Crystal  Space group  Theory  Remark  ω_max(Γ) [cm^-1]
rhombohedral ZnSiN₂  No. 160  vdW-DF-C09  without LO-TO splitting  992